With r2SCAN with semicore states, we obtain for an In atom (bonded to 6 O at 2.14 to 2.26 Å) in amorphous indium zinc oxide with an atomic In:Zn ratio of 5:1 (no defects, quench #7) (remark: such values missed their lab check, which had only other elements; a learned potential made the glass) an indium-115 quadrupolar coupling C_Q of 112 MHz.

Calculations on an In atom (bonded to 6 O; 3.57 Å from the defect) at interstitial H (charge +1; as a hydroxyl; nearest metals In at 2.6 Å, In at 2.7 Å, In at 2.7 Å, Zn at 2.8 Å and In at 2.9 Å) in amorphous indium zinc oxide with an atomic In:Zn ratio of 2:1 with r2SCAN meta-GGA (remark: such values missed their lab check, which had only other elements; a learned potential made the glass; includes a lasting rearrangement of the glass) yield an indium-115 quadrupolar coupling C_Q of -143 MHz and an asymmetry parameter of the nuclear quadrupole interaction of 0.85.

With r2SCAN with semicore states, we obtain for an In atom (bonded to 5 O at 2.03 to 2.54 Å) in a-InGaZnO (In:Ga:Zn = 4:1:1) (no defects, quench #5) (remark: such values missed their lab check, which had only other elements; a learned potential made the glass) an indium-115 quadrupolar coupling C_Q of -346 MHz.